CsLiThO3 in Cmcm by DFT-r2SCAN => avg. Bader charge (Cs) 0.83 e, avg. Bader charge (Li) 0.88 e, avg. Bader charge (Th) 2.64 e, avg. Bader charge (O) -1.45 e
monoclinic ScPaCl6 in No. 12 by r2SCAN+rVV10 => avg. Bader charge (Sc) 1.83 e, avg. Bader charge (Pa) 2.36 e, avg. Bader charge (Cl) -0.70 e
orthorhombic Mg6NiAu5 in No. 65 by DFT-r2SCAN => avg. Bader charge (Mg) 1.61 e, avg. Bader charge (Ni) -1.11 e, avg. Bader charge (Au) -1.71 e
triclinic ZnIn2TeSe3 in No. 1 by r2SCAN+rVV10 => avg. Bader charge (Zn) 0.75 e, avg. Bader charge (In) 1.04 e, avg. Bader charge (Te) -0.51 e, avg. Bader charge (Se) -0.77 e
triclinic MnFeTi2O6 in No. 1 by r2SCAN+U => avg. Bader charge (Mn) 1.57 e, avg. Bader charge (Fe) 1.50 e, avg. Bader charge (Ti) 2.35 e, avg. Bader charge (O) -1.30 e
orthorhombic KNaAs3 in No. 69 by r2SCAN+rVV10 => avg. Bader charge (K) 0.78 e, avg. Bader charge (Na) 0.84 e, avg. Bader charge (As) -0.54 e
orthorhombic Sr3Au4Sb4 in No. 71 by r2SCAN+rVV10 => avg. Bader charge (Sr) 1.47 e, avg. Bader charge (Au) -0.88 e, avg. Bader charge (Sb) -0.23 e
monoclinic CrP2O6 in No. 15 by r2SCAN+U => avg. Bader charge (Cr) 1.60 e, avg. Bader charge (P) 3.88 e, avg. Bader charge (O) -1.56 e
cubic Ti2Co6C in No. 225 by DFT-r2SCAN => avg. Bader charge (Ti) 1.45 e, avg. Bader charge (Co) -0.30 e, avg. Bader charge (C) -1.09 e
trigonal Sr3NiGe2O8 in No. 164 by r2SCAN+U => avg. Bader charge (Sr) 1.64 e, avg. Bader charge (Ni) 1.40 e, avg. Bader charge (Ge) 2.41 e, avg. Bader charge (O) -1.39 e
monoclinic ordered Sn0.5Ge0.5S2 in No. 12 by r2SCAN+rVV10 => avg. Bader charge (Sn) 1.70 e, avg. Bader charge (Ge) 1.41 e, avg. Bader charge (S) -0.78 e
monoclinic Li6NiCo(CO3)2(PO4)2 in No. 6 by r2SCAN+U => avg. Bader charge (Li) 0.91 e, avg. Bader charge (Ni) 1.38 e, avg. Bader charge (Co) 1.44 e, avg. Bader charge (C) 2.35 e, avg. Bader charge (P) 3.87 e, avg. Bader charge (O) -1.48 e
tetragonal BaSr2RhIn in No. 123 by DFT-r2SCAN => avg. Bader charge (Ba) 0.71 e, avg. Bader charge (Sr) 1.08 e, avg. Bader charge (Rh) -1.76 e, avg. Bader charge (In) -0.92 e
monoclinic Ti2O3 in No. 8 by r2SCAN+U => avg. Bader charge (Ti) 2.03 e, avg. Bader charge (O) -1.35 e
tetragonal MnNi6In in No. 123 by DFT-r2SCAN => avg. Bader charge (Mn) 0.69 e, avg. Bader charge (Ni) -0.20 e, avg. Bader charge (In) 0.52 e
monoclinic Be2CoCl6 in No. 15 by r2SCAN+U => avg. Bader charge (Be) 1.73 e, avg. Bader charge (Co) 1.26 e, avg. Bader charge (Cl) -0.78 e
monoclinic TlNp2Cl7 in No. 12 by r2SCAN+U => avg. Bader charge (Tl) 0.83 e, avg. Bader charge (Np) 2.13 e, avg. Bader charge (Cl) -0.73 e
orthorhombic Sc2Ga2Al in No. 43 by DFT-r2SCAN => avg. Bader charge (Sc) 1.45 e, avg. Bader charge (Ga) -1.58 e, avg. Bader charge (Al) 0.27 e
monoclinic Sr11Cd6Sb12 in No. 12 by r2SCAN+rVV10 => avg. Bader charge (Sr) 1.41 e, avg. Bader charge (Cd) 0.11 e, avg. Bader charge (Sb) -1.35 e
antiperovskite La3AlN in No. 221 by r2SCAN+rVV10 => avg. Bader charge (La) 1.23 e, avg. Bader charge (Al) -1.84 e, avg. Bader charge (N) -1.85 e
tetragonal LaBi2O4Se in No. 123 by DFT-r2SCAN => avg. Bader charge (La) 2.18 e, avg. Bader charge (Bi) 1.82 e, avg. Bader charge (O) -1.28 e, avg. Bader charge (Se) -0.69 e
BaNiRuAs2 in I-4m2 by DFT-r2SCAN => avg. Bader charge (Ba) 1.29 e, avg. Bader charge (Ni) 0.08 e, avg. Bader charge (Ru) -0.14 e, avg. Bader charge (As) -0.62 e
cubic MgGa7 in No. 225 by DFT-r2SCAN => avg. Bader charge (Mg) 1.57 e, avg. Bader charge (Ga) -0.22 e
cubic MgPtAgIn in No. 216 by DFT-r2SCAN => avg. Bader charge (Mg) 1.62 e, avg. Bader charge (Pt) -1.67 e, avg. Bader charge (Ag) -0.46 e, avg. Bader charge (In) 0.52 e